DFT results

HSE06 ΔSCF on r2SCAN+rVV10 geometries predicts that a C atom (bonded to 3 H and C; one of 4 alike) of intact adsorbed Hf(OEt)4 on a-SiO2 functionalized with OH at 4.1 groups/nm² (adsorbed at a surface density of 0.34 × 10¹⁴ per cm²) (remark: its lab check passed, but had no case like this; one small patch, and a learned potential made the glass; the surface is metastable, as it has a lower form; at best metastable, as a reacted form is lower) has a C 1s BE (vs. E_vac of the adsorbate-free surface, one-point calibration to experiment) of 290.02 eV.
r2SCAN ΔSCF on r2SCAN+rVV10 geometries predicts that a C atom (in C8H24N4Ta; bonded to 3 H and N; C-N 1.46 Å; one of 2 alike) of reacted Ta(NMe2)5 (split into C8H24N4Ta (on Al and N) and C2H6N (on Al)) on bare AlN(10-10) (coverage 0.59 per nm²) (remark: its lab check passed, but had no case like this; other products may be lower) has a C 1s BE (vs. E_vac of the adsorbate-free surface, one-point calibration to experiment) of 292.12 eV.
RPBE ΔSCF on r2SCAN+rVV10 geometries gives a C atom (in a molecule with no bond to the surface; bonded to 3 H and O; 3.7 Å above the adsorbate-free surface's top heavy atom; one of 3 alike) of intact adsorbed Hf(OMe)4 on Ru(0001)-(1×1)-H with H in all fcc hollows (adsorbed at a surface density of 0.99 × 10¹⁴ per cm²) (remark: its lab check passed, but had no case like this; the hole is probably overscreened in this small cell) a C 1s core-level binding energy (CLBE, Fermi-level reference, aligned to one measured peak) of 285.97 eV.
PBEsol ΔSCF on r2SCAN+rVV10 geometries predicts that a C atom (bonded to 3 H and Si; one of 3 alike) of intact adsorbed SiMe3Cl on clean a-Al2O3 slab (adsorbed at a surface density of 0.90 × 10¹⁴ per cm²) (remark: its lab check passed, but had no case like this; one small patch, and a learned potential made the glass; at best metastable, as a reacted form is lower) has a C 1s BE (vs. E_vac of the adsorbate-free surface, one-point calibration to experiment) of 290.32 eV.
HSE06 ΔSCF on r2SCAN+rVV10 geometries gives a C atom (in C4H10O3P; bonded to 2 H, C and P) of reacted BuPO3H2 (split into C4H10O3P (on Hf) and H (on O)) on a-HfO2 functionalized with OH at 6.7 groups/nm² (adsorbed at a surface density of 0.42 × 10¹⁴ per cm²) (remark: its lab check passed, but had no case like this; one small patch, and a learned potential made the glass; other products may be lower) a C 1s BE (vs. E_vac of the adsorbate-free surface, one-point calibration to experiment) of 289.53 eV.
r2SCAN ΔSCF on r2SCAN+rVV10 geometries predicts that a C atom (bonded to 3 H and N; C-N 1.46 Å; one of 7 alike) of intact adsorbed Zr(NMe2)4 on hydroxylated m-ZrO2(-111) slab with 4.5 bridge-bonded OH per nm² of surface (adsorbed at a surface density of 0.75 × 10¹⁴ per cm²) (remark: its lab check passed, but had no case like this; a bond of the surface opens) has a C 1s BE (vs. E_vac of the adsorbate-free surface, one-point calibration to experiment) of 289.86 eV.
r2SCAN ΔSCF on r2SCAN+rVV10 geometries predicts that a C atom (in a molecule with no bond to the surface; bonded to 2 H, O and C) of intact adsorbed EtOH on a-Si3N4 surface at coverages of 4.3 nm⁻² for NH2 and 4.3 nm⁻² for NH (adsorbed at a surface density of 0.86 × 10¹⁴ per cm²) (remark: its lab check passed, but had no case like this; one small patch, and a learned potential made the glass; the surface is metastable, as it has a lower form) has a C 1s BE (vs. E_vac of the adsorbate-free surface, one-point calibration to experiment) of 290.84 eV.
r2SCAN ΔSCF on r2SCAN+rVV10 geometries gives a surface C atom (bonded to 3 H, and to C of the adsorbate; 2.5 Å above the adsorbate-free surface's top heavy atom) beside reacted C2H4 (turned into C3H7 (with CH3 from the slab, on Si)) on Si(111) with CH3 chemisorbed on all top-layer Si atoms, one per atom (adsorbed at a surface density of 0.87 × 10¹⁴ per cm²) (remark: other products may be lower) a C 1s BE (vs. E_vac of the adsorbate-free surface, one-point calibration to experiment) of 289.25 eV.
PBEsol ΔSCF on r2SCAN+rVV10 geometries predicts that a C atom (bonded to 3 H and N; one of 6 alike) of intact adsorbed SiMe(NMe2)3 on adsorbate-free Cu(111) (adsorbed at a surface density of 1.14 × 10¹⁴ per cm²) (remark: its lab check passed, but had no case like this; the hole is probably overscreened in this small cell) has a C 1s core-level binding energy (CLBE, Fermi-level reference, aligned to one measured peak) of 285.74 eV.